Computed values

Compound & Space group & Theory & Mean atomic volume [Å³/atom] \\
\hline
trigonal Mg$_{3}$Pd$_{4}$Al$_{2}$ & P$\bar{3}$m1 & BEEF-vdW & 16 \\